Compound, Symmetry, Case, Method, Remark, Dilatation at 12.5% applied strain in tension [%], Dilatation at 15% applied strain in tension [%], Dilatation at 17.5% applied strain in tension [%]
ruthenium, No. 194, "ordered alloy with Cu substituting for 1 of 16 Ru atoms, charge-neutral Ru15Cu cell with P-6m2 symmetry, under [0001] uniaxial tensile stress, remaining stresses zero", r2SCAN, "run without spin, though a magnetic state lies lower at the highest stress", 7.1, 8.5, 10.0